DFT results

At the HSE level, rhombohedral PbSn32S7F48 (R3) shows a calculated band gap of 1.27 eV.
According to HSE, In2Ga2O3(AsO4)2 (P321) has a calculated band gap of 2.72 eV.
According to HSE, monoclinic GdCuHg6Cd8Te8Se8 (Pm) has a calculated band gap of 0.63 eV.
According to HSE, triclinic Li4BaSrCaSi2N6 (P1) has a calculated band gap of 3.32 eV.